First-principles data

- BiAu<sub>2</sub>Pd<sub>2</sub>, thin (100)-oriented layer, slab thickness of about 14 Å, indexed in the ordered cell, Au atoms nearest the surface replaced with Cu: WC density of states within about 0.2 eV of the Fermi level 0.503 states/eV per atom